Simulation summary

- 4H-silicon carbide, Ga_Si–S_C pair, global-minimum configuration found for each charge state: HSE06 (remark: not checked against measurements) min eig(Pij), elastic dipole tensor, q = +1, EF − E_VBM = 0 (positive for expansion) 16.3 eV, P2 (principal elastic dipole components ordered P1 ≤ P2 ≤ P3, positive = expansive), q = +1, EF = E_VBM 19.4 eV, elastic dipole tensor, max. principal value (q = +1, EF at VBM, > 0 for expansion) 21.5 eV
- surface reaction HCHO_ads → HCO_ads + H_ads on Ir(111) with 2.9 × 10¹⁴ cm⁻² of preadsorbed PF₃, cell cross-section 1.03 nm^2: harmonic transition-state theory on optB88-vdW//rev-vdW-DF2 (remark: the same calculation in rev-vdW-DF2 missed its lab check on clean surfaces' barriers; the saddle is mainly another motion than the bond's breaking) log10 k_fwd (s⁻¹) at 200 °C 11.9, log10 k_fwd (s⁻¹) at 300 °C 12.1, log10 k_fwd (s⁻¹) at 400 °C 12.2, lg(k_rev/s⁻¹) at 300 °C, site-normalised, unit coverages 5.6
- NbN (Fm-3m), in biaxial tension in (111), equal strains in the plane, free along its normal: r2SCAN (remark: in r2SCAN the structure is unstable, or nearly so, even before it's strained) separation of the niobium–nitrogen neighbours most extended by the load when biaxially strained by 0% 2.206 angstrom, separation of the niobium–nitrogen neighbours most extended by the load when biaxially strained by 0.8% 2.210 angstrom, separation of the niobium–nitrogen neighbours most extended by the load when biaxially strained by 2% 2.217 angstrom, separation of the niobium–nitrogen neighbours most extended by the load when biaxially strained by 4% 2.234 angstrom, separation of the niobium–nitrogen neighbours most extended by the load when biaxially strained by 6% 2.251 angstrom, separation of the niobium–nitrogen neighbours most extended by the load when biaxially strained by 8% 2.269 angstrom
- In-Ga-O in the amorphous phase (In:Ga at. ratio 3:1), O atom (bonded to 3 In and 1 Ga at 1.98 to 2.32 Å), undefected host, quenched structure no. 6: LAK on r²SCAN geometries (remark: such values missed their lab check; a learned potential made the glass) ¹⁷O C_Q 2.99 MHz